First-principles data

Calculations on monoclinic Au1 Cu1 K2 Se2 (C2/m) with PBEsol yield a volume per atom of 30.7 Å3/atom. With MACE-MPA-0 (machine-learned potential), we obtain for TiSi2C3 (P3m1) (at 10 GPa) a volume per atom of 10.9 Å3/atom. With r²SCAN, we obtain for rhombohedral Rb4 Sb2 Zn1 (R-3m) a volume per atom of 47.8 Å3/atom. Calculations on TiBiS2 (P-6m2) with HSE06 yield a volume per atom of 21.6 Å3/atom.